| compound | system | theory | remark | result |
|---|---|---|---|---|
| fluorine-terminated silicon (111) with one Si-F bond per top-layer atom | etch step (*Si)3SiF + MeOH(g) → (*Si)3Si(OCH3) + HF(g) (MeOH replacing F), A_cell = 1.15 nm² | transition-state theory on HSE06-D3(BJ)//r²SCAN+rVV10 | r2SCAN+rVV10 missed its lab check on barriers | log base 10 of the number of barrier crossings per second per open site from the gas at 25 °C and 1 Torr -9.5; log base 10 of the number of barrier crossings per second per open site from the gas at 250 °C and 1 Torr -5.0; log base 10 of the number of barrier crossings per second per open site from the gas at 600 °C and 1 Torr -2.4; log10 of the rate constant in s⁻¹ for reaction from the adsorbed state at 25 °C -1.3; log10 of the rate constant in s⁻¹ for reaction from the adsorbed state at 250 °C 4.6 |
| α-cristobalite SiO2(101) at a single-silanol coverage of 4.9 groups/nm² | etch step (*O)3SiF + PF3(g) → (*O)2SiF2 + *OPF2 (PF3 breaking the Si-O back bond), A_cell = 1.63 nm² | transition-state theory on RPBE//r²SCAN+rVV10 | r2SCAN+rVV10 missed its lab check on barriers | log base 10 of the number of barrier crossings per second per open site from the gas at 25 °C and 1 Torr -41.6; log base 10 of the number of barrier crossings per second per open site from the gas at 250 °C and 1 Torr -23.3; log base 10 of the number of barrier crossings per second per open site from the gas at 600 °C and 1 Torr -13.3 |
| clean Si(001)-2×1 | reaction Ge2H6(g) → Ge2H5* + H* (dissociative adsorption) at the two atoms of one dimer (bare Ge and bare Ge), 2.36 nm² cell | transition-state theory on RPBE//r²SCAN+rVV10 | r2SCAN+rVV10 missed its lab check on barriers; a barrierless path may exist | decadic logarithm of the rate per available site in 1/s, from the gas phase over the barrier, at 1 Torr and 400 °C -4.0; decadic logarithm of the rate per available site in 1/s, from the gas phase over the barrier, at 1 Torr and 600 °C -2.8; decadic logarithm of the rate per available site in 1/s, from the gas phase over the barrier, at 1 Torr and 800 °C -2.0; decadic logarithm of the rate per available site in 1/s, from the gas phase over the barrier, at 1 Torr and 1000 °C -1.4 |